Computed values

Task: estimate the ωB97X-D3(BJ) result for the gas-phase insertion Co(tmeda)Cl2 + SiCl2 → Co(SiCl3)(tmeda)Cl (tmeda: tetramethylethylenediamine).
Answer: interatomic distance of the former Co–Cl bond in the product 3.79 Å, Mayer bond order (MBO) of the cleaved Co–Cl bond in the product 0.03, length of the newly formed Co–Si bond in the product 2.38 Å, Co–Si Mayer bond order in the product (new bond) 0.87, length of the newly formed Si–Cl bond in the product 2.07 Å and Si–Cl Mayer bond order in the product (new bond) 1.13

Task: estimate the PBE0-D3(BJ) result for gaseous CoCl3.
Answer: R(Co-Cl), central atom-ligand 2.083 Å, intrinsic atomic orbital (IAO) charge of the central Co atom 1.36 e and Bader charge of the central Co atom 1.36 e

Q: What does ωB97X-D3(BJ) give for the gas-phase protolysis CoCp2 + HCl → CoCpCl + CpH?
A: The length of the newly formed Co–Cl bond in the first product is 2.13 Å, the Mayer bond order of the new Co-Cl bond in the first product is 1.04, the first product's Hirshfeld charge on cobalt is 0.32 e, the H-C bond length in the second product (bond formed by the reaction) is 1.11 Å and the Mayer bond order (MBO) of the newly formed H–C bond in the second product is 0.92.

Q: What does ωB97X-D3(BJ) give for the reactant complex of the gas-phase abstraction Co(tmeda)Cl2 + SiH3 → Co(tmeda)Cl + SiH3Cl (triplet; tmeda: tetramethylethylenediamine) (remark: spin-contaminated)?
A: The Co–Cl separation for the bond that undergoes scission in the reaction is 2.21 Å, the Mayer bond order of the Co–Cl bond broken in the reaction is 0.81, the d(Si–Cl) for the bond formed by the reaction is 2.87 Å and the Mayer bond order of the Si–Cl bond formed in the reaction is 0.13.

Task: estimate the ωB97X-D3(BJ) result for the reactant complex of the gas-phase abstraction Co(tmeda)Cl2 + H → Co(tmeda)Cl + HCl (triplet; tmeda: tetramethylethylenediamine).
Answer: Co–Cl separation for the bond that undergoes scission in the reaction 2.19 Å, Mayer bond order of the Co–Cl bond broken in the reaction 0.91, d(H–Cl) for the bond formed by the reaction 2.45 Å and Mayer bond order of the H–Cl bond formed in the reaction 0.00

Q: What does ωB97X-D3(BJ) give for gaseous CoCl2Br (name: bromodichlorocobalt)?
A: The r(Co-Cl) (center to ligand) is 2.084 Å, the Co–Br distance is 2.222 Å, the angle subtended at Co by Br and Cl is 119 degrees and the angle Cl-Co-Cl is 121 degrees.

Q: What does ωB97X-D3(BJ) give for gaseous CoCl2(NH3) (name: amminedichlorocobalt)?
A: The r(Co-Cl) (center to ligand) is 2.156 Å, the Co–N distance is 2.090 Å, the angle Cl-Co-Cl is 154 degrees, the smallest angle between Co–Cl and Co–N bonds at the same Co atom is 101 degrees and the largest Cl–Co–N bond angle is 105 degrees.

Task: estimate the ωB97X-D3(BJ) result for gaseous CoCl2(C2H4)⁺ (quintet, cation of: dichloro(ethylene)cobalt) (remark: a ground state's spin is unsure).
Answer: r(Co-Cl) (center to ligand) 2.041 Å, min. Co-C distance (centre to ligand) 2.340 Å, longest Co(center)–C(ligand) distance 2.352 Å, C2H4-Co-Cl angle 110 degrees and angle Cl-Co-Cl 140 degrees

Q: What does ωB97X-D3(BJ) give for gaseous CoCl2(PH3) (name: dichloro(phosphine)cobalt)?
A: The r(Co-Cl) (center to ligand) is 2.147 Å, the Co–P distance is 2.403 Å, the angle Cl-Co-Cl is 155 degrees, the smallest angle between Co–Cl and Co–P bonds at the same Co atom is 99 degrees and the largest Cl–Co–P bond angle is 106 degrees.

Q: What does ωB97X-D3(BJ) give for gaseous CoCl2(AsH3)⁺ (quintet, cation of: (arsine)dichlorocobalt) (remark: a ground state's spin is unsure)?
A: The r(Co-Cl) (center to ligand) is 2.045 Å, the Co–As distance is 2.485 Å, the smallest angle between Co–As and Co–Cl bonds at the same Co atom is 105 degrees, the largest As–Co–Cl bond angle is 106 degrees and the angle Cl-Co-Cl is 148 degrees.

Task: estimate the ωB97X-D3(BJ) result for the gas-phase protolysis Co(tmeda)Cl2 + HI → Co(tmeda)ClI + HCl (tmeda: tetramethylethylenediamine).
Answer: reacting Co-Cl bond length in reactant 1 2.21 Å, Mayer's bond order for the reacting cobalt-chlorine bond in the first-listed reactant 0.85, Hirshfeld partial charge on the Co atom of the first reactant 0.26 e, H–I interatomic distance for the bond undergoing reaction in the second reactant 1.61 Å and Mayer bond index for the H-I bond that reacts in the second reactant 0.99

Q: What does PBE0-D3(BJ) give for gaseous CoCl2(NCMe) (NCMe: acetonitrile)?
A: The R(Co-Cl), central atom-ligand is 2.147 Å, the R(Co-N), central atom-ligand is 2.008 Å, the intrinsic atomic orbital (IAO) charge of the central Co atom is 1.21 e and the Bader charge of the central Co atom is 1.21 e.